We ran PBE on neutral H at an interstitial site in BaCuB2O5 in C2 (27-atom supercell) (remark: doubtful) and found that its cell spin magnetic moment is 2 Bohr magnetons.

When a (110)-oriented film of TiAl (approximately 10 Å thick, {100} in cubic notation, with silicon replacing the outermost aluminum) is calculated with PBE, the total magnetic moment per atom is 0.01 μ_B/atom.